[DFT (r2SCAN)] S diffusion along the Σ5(310)[001] symmetric tilt GB in bcc Mo (remark: this method missed its lab check): E_seg relative to the most stable bulk Mo site (negative = bound) = -2.25 eV